Calculated properties

We ran GGA-PBEsol on Li$_{5}$Mg$_{3}$ (Cmmm) and found that its ρ is 1.121 g/cm^3, its avg. NN distance r$_{NN}$ is 2.935 Å, its cell length a is 6.823 Å, its cell length b is 9.693 Å, its lattice parameter c is 4.821 Å and its average distance between Mg and its 12 nearest neighbours is 3.104 Å.
When BeZnS$_{2}$ (P3m1) (+1% [0001] uniaxial strain) is calculated with DFT-LDA, the hole effective mass m$_{h}$* harmonically averaged over directions is 0.528 m_0, the strain energy E$_{s}$ is 0.862 meV atom⁻¹ and the stress along the uniaxial loading direction (positive for tension) is 1.815 GPa.
When TaWMoRh (F$\bar{4}$3m) is calculated with MACE-MPA-0 (machine-learned potential), the formation energy per atom is -0.06 eV atom⁻¹.
We ran r2SCAN meta-GGA on Ti2InB (P63/mmc) and found that its lowest zone-centre optic mode frequency (negative when imaginary) is 62.55 1/cm.